When InPt₄Rh [C2/m] is calculated with r²SCAN, the mean Bader basin volume (Rh) is 14.4 Å³, the mean Bader basin volume (Pt) is 16.7 Å³ and the mean Bader basin volume (In) is 12.7 Å³.
When In₃Hf₅ [P4/mmm] is calculated with r²SCAN, the mean Bader basin volume (Hf) is 19.4 Å³ and the mean Bader basin volume (In) is 25.4 Å³.
When Al₈Zn₂Cu₃ [Cmmm] is calculated with r²SCAN, the mean Bader basin volume (Cu) is 22.0 Å³, the mean Bader basin volume (Zn) is 26.3 Å³ and the mean Bader basin volume (Al) is 10.5 Å³.
When KPuMo2O8 [P-3m1] is calculated with r2SCAN+U, the mean Bader basin volume (K) is 20.1 Å³, the mean Bader basin volume (Pu) is 19.5 Å³, the mean Bader basin volume (Mo) is 11.3 Å³ and the mean Bader basin volume (O) is 19.6 Å³.
We ran r²SCAN on ScCd₂SbO₆ [R3] and found that its mean Bader basin volume (Cd) is 14.5 Å³, its mean Bader basin volume (Sc) is 8.3 Å³, its mean Bader basin volume (Sb) is 8.8 Å³ and its mean Bader basin volume (O) is 12.6 Å³.
When GeF₂ [P2₁2₁2₁] is calculated with r2SCAN+rVV10, the mean Bader basin volume (Ge) is 17.4 Å³ and the mean Bader basin volume (F) is 14.2 Å³.
We ran r²SCAN on BaZn5Ga7 [Imm2] and found that its mean Bader basin volume (Ba) is 25.1 Å³, its mean Bader basin volume (Zn) is 15.9 Å³ and its mean Bader basin volume (Ga) is 18.9 Å³.
When Zn₆ZrHf₂ [P6/mmm] is calculated with r²SCAN, the mean Bader basin volume (Hf) is 15.7 Å³, the mean Bader basin volume (Zr) is 15.5 Å³ and the mean Bader basin volume (Zn) is 17.2 Å³.
We ran r²SCAN on Ir₂Rh₄Sc₂C [I4/mmm] and found that its mean Bader basin volume (Sc) is 9.4 Å³, its mean Bader basin volume (Rh) is 15.9 Å³, its mean Bader basin volume (Ir) is 18.2 Å³ and its mean Bader basin volume (C) is 6.8 Å³.
We ran r2SCAN+rVV10 on GaSe₂ [P-1] and found that its mean Bader basin volume (Ga) is 14.5 Å³ and its mean Bader basin volume (Se) is 31.2 Å³.
We ran r²SCAN on La2Ni3In5 [Cmc21] and found that its mean Bader basin volume (La) is 22.3 Å³, its mean Bader basin volume (Ni) is 17.9 Å³ and its mean Bader basin volume (In) is 22.9 Å³.
We ran r²SCAN on AuPd₂Ca [P4/mmm] and found that its mean Bader basin volume (Ca) is 11.4 Å³, its mean Bader basin volume (Pd) is 18.9 Å³ and its mean Bader basin volume (Au) is 21.3 Å³.